Compound	Space group	Method	B_0 [GPa]	experimental value
tellurium dioxide	#14	r2SCAN+D4	127	TeO2 (paratellurite, P41212): bulk modulus = 44.4 GPa (powder, isothermal, diamond anvil cell XRD)